formula	system	functional	remark	result
SH/H-terminated Ge(100)-(2×1), one SH and one H per dimer, with the SH groups all on one side of the row	etch step (*Ge)2(*GeH)Ge(SH) + HCl(g) → (*Ge)(*GeH)GeCl(SH) + *GeH (HCl breaking the Ge-Ge back bond), site Ge, bonds at the start: S 2.26 Å, Ge 2.45 Å, Ge 2.46 Å, Ge 2.50 Å, 1.28 nm² cell	transition-state theory on rev-vdW-DF2//r2SCAN+rVV10	r2SCAN+rVV10 missed its lab check on barriers; a lower path may exist	log10 of the rate of crossing the barrier in s⁻¹ (from the gas at 1 Torr, per free site, 25 °C) -12.6; log10 of the rate of crossing the barrier in s⁻¹ (from the gas at 1 Torr, per free site, 250 °C) -6.0; log10 of the rate of crossing the barrier in s⁻¹ (from the gas at 1 Torr, per free site, 600 °C) -2.4; log10 of the rate constant of crossing the barrier in s⁻¹ (from the adsorbed state, 25 °C) -6.8; log10 of the rate constant of crossing the barrier in s⁻¹ (from the adsorbed state, 250 °C) 1.6; log10 of the rate constant of crossing the barrier in s⁻¹ (from the adsorbed state, 600 °C) 6.1
α-cristobalite SiO2(101) surface with 4.9 single silanols/nm²	etch step (*NH)SiF(CH3)2 + HF(g) → *NH2 + SiF2(CH3)2(g) (HF breaking the last Si-N back bond), periodic slab with a lateral area of 1.63 nm²	transition-state theory on HSE06-D3(BJ)//r2SCAN+rVV10 with a CCSD(T) cluster correction	r2SCAN+rVV10 missed its lab check on barriers	log10 of the rate of crossing the barrier in s⁻¹ (from the gas at 1 Torr, per free site, 25 °C) -4.5; log10 of the rate of crossing the barrier in s⁻¹ (from the gas at 1 Torr, per free site, 250 °C) -1.4; log10 of the rate of crossing the barrier in s⁻¹ (from the gas at 1 Torr, per free site, 600 °C) 0.3; log10 of the rate constant of crossing the barrier in s⁻¹ (from the adsorbed state, 25 °C) 0.9; log10 of the rate constant of crossing the barrier in s⁻¹ (from the adsorbed state, 250 °C) 5.7